DFT results

Formula	Space group	Case	Method	Remark	Result
K2Te5	C2/m, monoclinic	bromine-for-tellurium substitution (Br_Te) (4-fold site), 1 in 20	BLYP	doubtful: it includes the strain energy of another functional's geometry	substitution energy 0.2 eV
ordered HgSe0.5Te0.5	R3m, rhombohedral	neutral tellurium antisite on the selenium site (Te_Se) (site 2 of 2), 32-atom cell	r2SCAN0	doubtful: the k-mesh, or the interpolation on it, may be too coarse	calculated widest gap near the Fermi level 0.326 eV; calculated gap between filled and empty levels 0.326 eV